According to DFT (PBEsol), the (010) facet of orthorhombic Sr2MgSb2 (strontium magnesium antimonide) (Cmc21) (8.8 Å film) has a surface energy of 0.6 J/m2.
At the MACE-MPA-0 (machine-learned potential) level, the (100) facet of tetragonal Pt8Ge (platinum germanide) (I4/mmm) (8.3 Å film) shows a surface energy of 1.6 J/m2.
According to MACE-MPA-0 (machine-learned potential), the (10-10) facet of trigonal Pt3Pd2Cu intermetallic (P-3m1) (7.1 Å film) has a surface energy of 1.8 J/m2.
At the PET-MAD-S 1.6 (machine-learned potential) level, the (11-20) facet of trigonal RbK2I3 (rubidium potassium iodide) (P-3m1) (12.6 Å film) shows a surface energy of 0.2 J/m2.
According to DFT (PBEsol), the (001) facet of cubic ReSeTe (F-43m) (15.3 Å film) has a surface energy of 0.6 J/m2.
At the PET-OMAD-S (machine-learned potential) level, the (10-10) surface of CaCu2Si (P63/mmc) (7.0 Å film) shows a surface energy of 1.4 J/m2.
According to hybrid DFT (HSE06), the (100) facet of orthorhombic CdHgSSe (Pmn21) (8.5 Å film) has a surface energy of 0.2 J/m2.
At the r²SCAN+D3(BJ)-ATM level, the (010) surface of LaYPd2In4 (Amm2) (11.4 Å film) (remark: doubtful: it includes the strain energy of another functional's geometry) shows a surface energy of 1.3 J/m2.
According to AM05, the (110) facet of tetragonal Mg2Y3In intermetallic (P4/mmm) (8.0 Å film) (remark: doubtful: it includes the strain energy of another functional's geometry) has a surface energy of 1.1 J/m2.
At the hybrid DFT (HSE06) level, the (111) surface of Cu3Sn (Pm-3m) (4.4 Å film) (remark: doubtful: it includes the strain energy of another functional's geometry) shows a surface energy of 0.8 J/m2.
According to MACE-MPA-0 (machine-learned potential), the (110) facet of cubic WAu intermetallic (Pm-3m) (18.1 Å film) has a surface energy of -0.7 J/m2.
According to hybrid DFT (HSE06), the (11-20) surface of BaAuGe (P-6m2) (4.4 Å film) (remark: doubtful: it includes the strain energy of another functional's geometry) has a surface energy of 0.7 J/m2.